Computed values

gaseous CoCp(PF3), name: (cyclopentadienyl)(trifluorophosphine)cobalt by binary-encounter-Bethe (BEB) theory on G0W0 levels//ωB97X-D3(BJ) (remark: not checked against measurements) → k_ion (Maxwellian electrons, kBT = 2 eV) 7.7e-16 m³/s, k_ion (Maxwellian electrons, kBT = 3 eV) 4.8e-15 m³/s, k_ion (Maxwellian electrons, kBT = 5 eV) 2.7e-14 m³/s, k_ion (Maxwellian electrons, kBT = 10 eV) 1.4e-13 m³/s
gaseous Ir(CO), name: carbonyliridium by binary-encounter-Bethe (BEB) theory on G0W0 levels//ωB97X-D3(BJ) (remark: not checked against measurements) → k_ion (Maxwellian electrons, kBT = 2 eV) 6.7e-16 m³/s, k_ion (Maxwellian electrons, kBT = 3 eV) 4.1e-15 m³/s, k_ion (Maxwellian electrons, kBT = 5 eV) 2.1e-14 m³/s, k_ion (Maxwellian electrons, kBT = 10 eV) 8.8e-14 m³/s
gaseous Ru(dmpd)2, name: bis(2,4-dimethylpentadienyl)ruthenium by binary-encounter-Bethe (BEB) theory on G0W0 levels//ωB97X-D3(BJ) (remark: not checked against measurements) → k_ion (Maxwellian electrons, kBT = 2 eV) 2.6e-15 m³/s, k_ion (Maxwellian electrons, kBT = 3 eV) 1.5e-14 m³/s, k_ion (Maxwellian electrons, kBT = 5 eV) 7.9e-14 m³/s, k_ion (Maxwellian electrons, kBT = 10 eV) 3.6e-13 m³/s
gaseous IrMeF2, name: difluoro(methyl)iridium by binary-encounter-Bethe (BEB) theory on G0W0 levels//ωB97X-D3(BJ) (remark: not checked against measurements) → k_ion (Maxwellian electrons, kBT = 2 eV) 2.4e-16 m³/s, k_ion (Maxwellian electrons, kBT = 3 eV) 2e-15 m³/s, k_ion (Maxwellian electrons, kBT = 5 eV) 1.3e-14 m³/s, k_ion (Maxwellian electrons, kBT = 10 eV) 7.3e-14 m³/s
gaseous AlH2(NiPr2), name: (diisopropylamido)dihydridoaluminium by binary-encounter-Bethe (BEB) theory on G0W0 levels//ωB97X-D3(BJ) (remark: not checked against measurements) → k_ion (Maxwellian electrons, kBT = 2 eV) 6e-16 m³/s, k_ion (Maxwellian electrons, kBT = 3 eV) 4.8e-15 m³/s, k_ion (Maxwellian electrons, kBT = 5 eV) 3.2e-14 m³/s, k_ion (Maxwellian electrons, kBT = 10 eV) 1.7e-13 m³/s
gaseous IrO(OH)2, name: dihydroxooxoiridium by binary-encounter-Bethe (BEB) theory on G0W0 levels//ωB97X-D3(BJ) (remark: not checked against measurements) → k_ion (Maxwellian electrons, kBT = 2 eV) 2.7e-16 m³/s, k_ion (Maxwellian electrons, kBT = 3 eV) 2.2e-15 m³/s, k_ion (Maxwellian electrons, kBT = 5 eV) 1.4e-14 m³/s, k_ion (Maxwellian electrons, kBT = 10 eV) 7.4e-14 m³/s
gaseous Pd(PMe3), name: (trimethylphosphine)palladium by binary-encounter-Bethe (BEB) theory on G0W0 levels//ωB97X-D3(BJ) (remark: not checked against measurements) → k_ion (Maxwellian electrons, kBT = 2 eV) 2.2e-15 m³/s, k_ion (Maxwellian electrons, kBT = 3 eV) 1.1e-14 m³/s, k_ion (Maxwellian electrons, kBT = 5 eV) 4.9e-14 m³/s, k_ion (Maxwellian electrons, kBT = 10 eV) 2e-13 m³/s
gaseous SePh2, name: diphenylselenium by binary-encounter-Bethe (BEB) theory on Hartree-Fock orbitals with an ωB97M-V threshold (remark: not checked against measurements) → k_ion (Maxwellian electrons, kBT = 2 eV) 1.4e-15 m³/s, k_ion (Maxwellian electrons, kBT = 3 eV) 8.7e-15 m³/s, k_ion (Maxwellian electrons, kBT = 5 eV) 4.7e-14 m³/s, k_ion (Maxwellian electrons, kBT = 10 eV) 2.2e-13 m³/s
gaseous C2F5Cl, name: chloropentafluoroethane by binary-encounter-Bethe (BEB) theory on G0W0 levels//ωB97X-D3(BJ) (remark: not checked against measurements) → k_ion (Maxwellian electrons, kBT = 2 eV) 4.5e-17 m³/s, k_ion (Maxwellian electrons, kBT = 3 eV) 6.3e-16 m³/s, k_ion (Maxwellian electrons, kBT = 5 eV) 6.5e-15 m³/s, k_ion (Maxwellian electrons, kBT = 10 eV) 4.9e-14 m³/s
gaseous PEt3, name: triethylphosphine by binary-encounter-Bethe (BEB) theory on G0W0 levels//ωB97X-D3(BJ) (remark: not checked against measurements) → k_ion (Maxwellian electrons, kBT = 2 eV) 7e-16 m³/s, k_ion (Maxwellian electrons, kBT = 3 eV) 5.1e-15 m³/s, k_ion (Maxwellian electrons, kBT = 5 eV) 3.2e-14 m³/s, k_ion (Maxwellian electrons, kBT = 10 eV) 1.6e-13 m³/s
gaseous CrBr4, name: chromium tetrabromide by binary-encounter-Bethe (BEB) theory on G0W0 levels//ωB97X-D3(BJ) (remark: not checked against measurements) → k_ion (Maxwellian electrons, kBT = 2 eV) 5.8e-16 m³/s, k_ion (Maxwellian electrons, kBT = 3 eV) 5e-15 m³/s, k_ion (Maxwellian electrons, kBT = 5 eV) 3.2e-14 m³/s, k_ion (Maxwellian electrons, kBT = 10 eV) 1.6e-13 m³/s
gaseous Bi(NMe2)2, name: bis(dimethylamido)bismuth by binary-encounter-Bethe (BEB) theory on G0W0 levels//ωB97X-D3(BJ) (remark: not checked against measurements) → k_ion (Maxwellian electrons, kBT = 2 eV) 1.7e-15 m³/s, k_ion (Maxwellian electrons, kBT = 3 eV) 8.8e-15 m³/s, k_ion (Maxwellian electrons, kBT = 5 eV) 4.3e-14 m³/s, k_ion (Maxwellian electrons, kBT = 10 eV) 1.8e-13 m³/s
gaseous BiI, name: bismuth monoiodide by binary-encounter-Bethe (BEB) theory on G0W0 levels//ωB97X-D3(BJ) (remark: not checked against measurements) → k_ion (Maxwellian electrons, kBT = 2 eV) 1.1e-15 m³/s, k_ion (Maxwellian electrons, kBT = 3 eV) 6.6e-15 m³/s, k_ion (Maxwellian electrons, kBT = 5 eV) 3.1e-14 m³/s, k_ion (Maxwellian electrons, kBT = 10 eV) 1.2e-13 m³/s
gaseous RuClBr, name: bromochlororuthenium by binary-encounter-Bethe (BEB) theory on Hartree-Fock orbitals with an ωB97M-V threshold (remark: not checked against measurements) → k_ion (Maxwellian electrons, kBT = 2 eV) 2.7e-16 m³/s
gaseous AlCl2(NC4H8), name: dichloro(pyrrolidino)aluminium by binary-encounter-Bethe (BEB) theory on G0W0 levels//ωB97X-D3(BJ) (remark: not checked against measurements) → k_ion (Maxwellian electrons, kBT = 2 eV) 4.6e-16 m³/s, k_ion (Maxwellian electrons, kBT = 3 eV) 4.1e-15 m³/s, k_ion (Maxwellian electrons, kBT = 5 eV) 2.9e-14 m³/s, k_ion (Maxwellian electrons, kBT = 10 eV) 1.5e-13 m³/s
gaseous MoH2Cl, name: chlorodihydridomolybdenum by binary-encounter-Bethe (BEB) theory on G0W0 levels//ωB97X-D3(BJ) (remark: not checked against measurements) → k_ion (Maxwellian electrons, kBT = 2 eV) 3.8e-16 m³/s, k_ion (Maxwellian electrons, kBT = 3 eV) 3e-15 m³/s, k_ion (Maxwellian electrons, kBT = 5 eV) 1.8e-14 m³/s, k_ion (Maxwellian electrons, kBT = 10 eV) 8.4e-14 m³/s